Crystal & Space group & experiment & Theory & Result \\
\hline
trirutile Fe$_2$TeO$_6$ & - & ordered moment 4.19 μB (for Fe, 4.2 K) & r2SCAN+U & maximum local magnetic moment 4.02 μ_B; net magnetization 0.00 T; E(lowest non-FM order) − E(FM) -85 meV per magnetic atom \\
Co$_3$Be$_4$S$_7$ & R3m & - & DFT-r2SCAN & calculated density 3.27 g/cm^3; energy above the convex hull of competing phases 36 meV per atom; cohesive energy 4.46 eV atom⁻¹ \\
Cs2MnCl6 & Fm-3m & - & r2SCAN+U+rVV10 & ΔE$_f$ -1.71 eV atom⁻¹ \\
VCrO$_3$ & P6$_3$/mmc & - & r2SCAN+U & computed band gap E$_g$ 0.00 eV \\
Mn2Fe9Co9 & P4/mmm & - & DFT-r2SCAN & net spin moment 2.35 μ_B/atom \\
Mn4AsP3 & P-6m2 & - & DFT-r2SCAN & cell volume per atom 15.5 Å³ per atom \\
Sr2CoO3 & P42/mcm & - & DFT-r2SCAN & computed minimum direct band gap 0.73 eV \\
anti-Ruddlesden-Popper Ba$_4$Sb$_2$O & - & - & r2SCAN+rVV10 & ΔE$_f$ -1.81 eV atom⁻¹ \\
FeAlO3 & R3c & - & r2SCAN+U & epitaxial strain on cobalt (0001) at the optimal symmetry-conserving lattice match 0.4 % \\
MnCoRh3Be & P4/nmm & - & DFT-r2SCAN & ΔE$_f$ -0.32 eV atom⁻¹ \\
Mn$_4$NCl$_5$ & C2/c & - & r2SCAN+U & cell volume per atom 19.7 Å³ per atom \\
MnYAsO & P4/nmm & - & r2SCAN+rVV10 & epitaxial strain on Fe(001) (best simple symmetry-preserving lattice match) 3.2 % \\